| formula | symmetry | functional | remark | result | experimental value |
|---|---|---|---|---|---|
| AgInGeSe4 | I-4 | r2SCAN | - | static dielectric constant 10.6 | - |
| monoclinic CsVWO₆ | #5 | r2SCAN | - | formation energy -2.47 eV per atom | - |
| rhombohedral LuCuS₂ | #160 | r2SCAN | - | electronic permittivity 7.45; lowest optical vibration at Γ 43 cm⁻¹; highest vibration at Γ, with the longitudinal shift 368 cm⁻¹; mean frequency of the polar vibrations 139 cm⁻¹ | - |
| NiTe | P4/nmm | r²SCAN+rVV10 | - | formation energy -0.17 eV per atom | NiTe (NiAs type, P63/mmc): formation enthalpy -8.52 kcal/mol (298 K) |
| tetragonal LaThN₂I | #107 | r²SCAN+rVV10, from the elastic constants | - | longitudinal sound speed of a polycrystal 3.43 km/s; shear sound speed of a polycrystal 1.91 km/s; Debye temperature from the elastic constants 198 K | - |
| tetragonal zirconium diarsenide | #129 | r²SCAN with the coupling to phonons | - | Sommerfeld coefficient γ in r2SCAN 3.31 mJ/(mol K²) | - |
| cubic ThRhH₃ | #221 | r2SCAN | - | density 10.60 g/cm³; energy above competing phases 134 meV/atom; cohesive energy 4.14 eV/atom; states at Fermi level 0.49 per eV per atom | - |
| Ac4BiSb3O4 | Cm | r²SCAN+rVV10 | - | formation energy -2.45 eV per atom | - |
| trigonal KZr₂CO₂ | #164 | r2SCAN | - | magnetic moment 0.00 μB per atom | - |
| monoclinic Br₃F | #8 | r²SCAN+rVV10 with independent particles and HSE06's gap | - | electronic permittivity by independent particles 4.70; Abbe number 10.5; spread of the onset of absorption between polarisations 0.50 eV; limiting solar efficiency of a film 500 nm thick 3.3 %; absorption coefficient at 589 nm 0.00 per μm | - |
| rhombohedral TlMg₂TaO₆ | #146 | r2SCAN | - | density 7.62 g/cm³; energy above competing phases 41 meV/atom; cohesive energy 5.53 eV/atom | - |
| PbNb5Se8 | C2/m | r2SCAN | the magnetic order is undecided | magnetic moment 0.02 μB per atom | - |
| cubic Li₃Al₃SiCl₁₆ | #218 | r2SCAN | - | hydrostatic piezoelectric coefficient 0.0 pC/N; largest piezoelectric shear coefficient 8.1 pC/N; largest coupling of a shear thickness vibration 1.0 % | - |
| AlB2-type ThAl₂ | - | r2SCAN | - | resistivity at 300 K of a square wire 8 nm wide in r2SCAN 72.1 μΩ cm | - |
| orthorhombic Ti₂W₄Tc | #65 | r2SCAN | - | formation energy -0.16 eV per atom | - |
| PaPt5 | F-43m | phonons alone in r²SCAN, at 300 K | - | mean free path of electrons at 300 K in r2SCAN 6.5 nm | - |